First-principles data

LiGe$_2$SbTe$_4$ in Cmmm; hybrid DFT (HSE06); computed least direct gap: 0.48 eV
strontium magnesium gallium nitride (SrMg$_2$Ga$_2$N$_4$) in Cm; hybrid DFT (HSE06); computed band gap: 2.99 eV
praseodymium tantalum oxide (PrTa$_3$O$_9$) in Cmmm; DFT (r2SCAN); formation energy: -3.28 eV/atom
thallium lead fluoride (Tl$_2$Pb$_5$F$_{12}$) in I4/mmm; DFT (r2SCAN); electronic permittivity by r2SCAN: 3.46